Simulation summary

ωB97M-V/SMD//B3LYP-D4 predicts that the aqueous cleavage of the Si-Si bond of Si(OH)F-Si on an edge of a ten-atom silicon cage capped with H, as on a (100) face (a cluster model of silicon), by HF2⁻ with NH4⁺ (3 more waters included explicitly, 1 mol dm⁻³ etchant with its components already associated, proceeds associatively) (remark: this method missed its lab check) has an electronic energy of the product complex relative to the isolated reactants of -178.2 kJ/mol.
ωB97M-V/SMD//B3LYP-D4 predicts that the aqueous cleavage of the Hf-O bond of Hf(OH)3-OSi(OH)3 (a cluster model of a silicate of Hf) by H3PO4 (3 further explicit waters, etchant at 1 mol/L, a path on which the metal first binds the new group) (remark: this method missed its lab check; includes the metal's uptake of water; the metal may hold too few waters; forms with a further bridge, which can be much lower, were left out) has an electronic energy of the product complex relative to the isolated reactants of -162.7 kJ/mol.